Calculated properties

regular-density glassy SiO2 (structure created by bond switching), one NH3 molecule, at the bottleneck of one cell, in a ring of 8 Si and 8 O atoms, centered 1.9 Å from the nearest atom of the unperturbed glass, shortest contact N–Si 2.04 Å | r2SCAN+rVV10 (remark: the glass is a bond-switching model) | jump distance 4.5 Å | net displacement of the most displaced host atom in the barrier-crossing event 0.4 Å | diffusion barrier of that individual hop from its less stable site, with coarser settings 0.70 eV | migration energy Em for that individual jump from its deeper side, computed with coarser settings 0.83 eV